Calculated properties

* clean Cu(111) vs. methylated amorphous SiO2 as a proxy for SiOCH, with Si-CH3 and OH densities of 2.8 and 1.4 nm⁻², initial uptake of tricarbonyl(1,3-cyclohexadiene)ruthenium with no inhibitor, gas-phase precursor at a pressure of 10 Pa: transition-state theory on rev-vdW-DF2//r2SCAN+rVV10 (no better than guessing on published processes) (remark: this method missed its lab check on sticking probabilities; first steps on ideal surfaces, not a film's selectivity; one patch of a glass that a learned potential made; the limits are for a further step that takes 1 s or no time; the slab may have a lower form; this approach missed its lab check on selectivity) lower limit of log10 of the uptake-rate ratio Cu(111)/SiOCH at 150 °C 12.0, lower limit of log10 of the uptake-rate ratio Cu(111)/SiOCH at 250 °C 7.8, lower limit of log10 of the uptake-rate ratio Cu(111)/SiOCH at 350 °C 4.9, upper limit of the log10 uptake-rate ratio Cu(111)/SiOCH at 150 °C 17.6, upper limit of the log10 uptake-rate ratio Cu(111)/SiOCH at 250 °C 15.2, upper limit of the log10 uptake-rate ratio Cu(111)/SiOCH at 350 °C 13.3